Simulation summary

Task: estimate the sX-LDA result for NbTaB4 (#47) (superlattice, 1/1 stacking).
Answer: D(E) averaged from about 0.4 eV below to about 0.4 eV above EF 0.289 states/eV per atom

Task: estimate the DFT (r2SCAN) result for CoV3Hf2 (#166) (uniaxially strained by +2% along [11-20]).
Answer: D(E) averaged from about 0.2 eV below to about 0.2 eV above EF 0.634 states/eV per atom, strain-induced change in total energy 3.189 meV/atom and σ_uniaxial (tensile > 0) 3.317 GPa

Q: What does DFT (r2SCAN) give for Mg3BN3 (#123) (P4/mmm starting geometry)?
A: The calculated direct band gap is 0.870 eV.

Task: estimate the PET-MAD-S 1.6+D3(BJ) (machine-learned potential) result for AlIn4AsSb4 (#160).
Answer: E_form -0.22 eV per atom